r2SCAN meta-GGA run on O diffusion along the coincidence interface of Ir(111) with TiN(001), near-coincidence 16:11 cell, rotated through 4.3°, TiN layer under 3.6% and 0.3% in-plane strain (remark: this method missed its lab check; an idealized interface) finished: sum of migration energy along [-101] and any defect formation energy = 1.85 eV, sum of migration energy along [1-21] and any defect formation energy = 1.85 eV, activation energy in the easiest direction minus the bulk value = -1.01 eV, Ea,gb(min) − Ea,bulk + ΔE_seg = -3.59 eV
r2SCAN meta-GGA run on Ti diffusion along the Σ5 (001) twist grain boundary in fcc Al (remark: this method missed its lab check) finished: sum of migration energy along [-130] and any defect formation energy = 1.96 eV
DFT (PBEsol) run on tantalum diffusing along a symmetric Σ3 (111)[1-10] tilt boundary in FCC rhodium (remark: the same calculation in r2SCAN missed its lab check) finished: sum of migration energy along [1-10] and any defect formation energy = 3.69 eV, sum of migration energy along [11-2] and any defect formation energy = 3.69 eV, activation energy in the easiest direction minus the bulk value = -0.36 eV, Ea,gb(min) − Ea,bulk + ΔE_seg = -0.44 eV
r2SCAN meta-GGA run on Ti diffusion along the (21-31) twin boundary in hcp Ru (remark: this method missed its lab check; may depend on the cell's width) finished: sum of migration energy along [-12-1-3] and any defect formation energy = 2.73 eV, activation energy including any defect formation (in the plane, perpendicular to [-12-1-3]) = 3.00 eV, activation energy in the easiest direction minus the bulk value = -2.33 eV, Ea,gb(min) − Ea,bulk + ΔE_seg = -2.82 eV
RPBE run on diffusive transport of silver in the bulk of copper (remark: the same calculation in r2SCAN missed its lab check) finished: diffusion activation energy Q, including any defect formation = 1.56 eV
DFT (PBEsol) run on C diffusing along a symmetric Σ5 (210)[001] tilt boundary in BCC molybdenum (remark: the same calculation in r2SCAN missed its lab check) finished: sum of migration energy along [001] and any defect formation energy = 1.61 eV, sum of migration energy along [1-20] and any defect formation energy = 1.99 eV, activation energy in the easiest direction minus the bulk value = 0.27 eV, Ea,gb(min) − Ea,bulk + ΔE_seg = -2.07 eV
r2SCAN meta-GGA run on diffusive transport of silicon in the bulk of iridium (remark: this method missed its lab check) finished: diffusion activation energy Q, including any defect formation = 3.21 eV
r2SCAN meta-GGA run on N diffusion along the coincidence interface of Cu(111) with N-terminated wurtzite AlN(000-1), near-coincidence 13:9 cell, rotated through 13.9°, AlN layer under -2.2% and -2.2% in-plane strain (remark: this method missed its lab check; an idealized interface; the cell's two interfaces act on each other across the thin layer) finished: sum of migration energy along [-101] and any defect formation energy = 0.54 eV, sum of migration energy along [1-21] and any defect formation energy = 0.54 eV, activation energy in the easiest direction minus the bulk value = -0.54 eV, Ea,gb(min) − Ea,bulk + ΔE_seg = -1.09 eV